* MnTh2N4 (I4/mmm): PBEsol net magnetic moment μ 0.0 Bohr magnetons per atom
* MnAl3Ge (Pmm2), spin polarization neglected: r2SCAN crystallographic density Dx 4.53 g cm⁻³, cohesive energy (E_coh) 3.55 eV atom⁻¹, density of states at the Fermi energy 0.934 per eV per atom
* GaV2O4 (P2/c): r2SCAN+U bulk elastic modulus 198 GPa
* Ru2Si2O9 (P1): r2SCAN+rVV10 net magnetic moment μ 0.0 Bohr magnetons per atom
* AgSnBr3 (R3c): r2SCAN+rVV10 net magnetic moment μ 0.0 Bohr magnetons per atom
* Li2Fe3O5 (Pnna): a study of an altermagnet's splitting in HSE06 (with r2SCAN+U's k-mesh correction) (remark: from a coarse k-mesh) HSE06 mean altermagnetic band splitting 0.498 eV
* Pt48B25N20 (P-4): r2SCAN V/N 11 Å³/atom
* Sc2Hf2Mn6NiAl (P-3m1): r2SCAN V/N 16 Å³/atom
* LiMg2Ti4VN8 (P-4m2), double counting: following, bands: pbesol, kelvin: 600: PBEsol+DMFT at 600 K, paramagnetic DMFT spectral gap in the paramagnetic state 0.0 eV, DMFT mass enhancement 1.73, Sommerfeld coefficient γ per formula unit from DMFT 19.9 mJ/(mol K²), largest PM-state long-lived site magnetic moment along one axis calculated with DMFT 0.80 μB, largest equal-time local moment ⟨m_z²⟩^(1/2) from dynamical mean-field theory (DMFT) 1.84 μB
* Ba3Ni2O6 (I4/mmm): r2SCAN (remark: the magnetic order is undecided) net magnetic moment μ 0.0 Bohr magnetons per atom
* FeGa2Sn (P4/mmm): r2SCAN V/N 18 Å³/atom
* FePd2Al3 (P4/mmm), double counting: fixed, bands: r2scan, kelvin: 600: r2SCAN+DMFT at 600 K with a fixed double counting magnetic-ion share of the DMFT DOS at the gap edge where that share is smaller (0 if gapless or if a wide band sets the gap) 0.00 %
* NaRuO3 (Pnma): HSE06 net magnetic moment μ 0.0 Bohr magnetons per atom
* Zn3HfPN5 (P21/c): r2SCAN+rVV10 crystallographic density Dx 7.04 g cm⁻³, formation energy ΔEcp relative to the most competing phases 122 meV/atom, cohesive energy (E_coh) 4.66 eV atom⁻¹
* Mg2HfMoCo4 (P4/mmm), double counting: fixed, bands: pbesol, kelvin: 600: PBEsol+DMFT at 600 K with a fixed double counting magnetic-ion share of the DMFT DOS at the gap edge where that share is smaller (0 if gapless or if a wide band sets the gap) 0.00 %
* NbMn2C2 (P-3): r2SCAN+rVV10 net magnetic moment μ 0.8 Bohr magnetons per atom
* TaOI2Br (C2/m), (40-3) surface: r2SCAN+rVV10 surface energy γ 0.1 J m-2
* Gd2Ni2O5 (R32): r2SCAN+U calculated band gap 1.4 eV
* bismuth trioxide (Pnma): r2SCAN+rVV10 crystallographic density Dx 8.90 g cm⁻³, cohesive energy (E_coh) 4.03 eV atom⁻¹ [observed: Bi2O3 (bismite, P21/c): density 9200 kg/m³, or 9.2 g/cm³ (298 K); Bi2O3 (monoclinic, P21/c): cohesive energy 3.573 eV per atom (0 K)]
* Hf2MoO5 (P-1): r2SCAN enthalpy of formation -3.0 eV atom⁻¹
* Rb2Pt3TiI6Cl6 (P-1): r2SCAN crystallographic density Dx 4.98 g cm⁻³, formation energy ΔEcp relative to the most competing phases 51 meV/atom, cohesive energy (E_coh) 3.25 eV atom⁻¹
* CuGa2RhS5 (Cm): r2SCAN+rVV10 crystallographic density Dx 4.54 g cm⁻³, formation energy ΔEcp relative to the most competing phases -3 meV/atom, cohesive energy (E_coh) 4.22 eV atom⁻¹
* Ir2OsO6 (P42/mnm): PBEsol bulk elastic modulus 301 GPa
* TlAgF4 (C2/c): r2SCAN net magnetic moment μ 0.0 Bohr magnetons per atom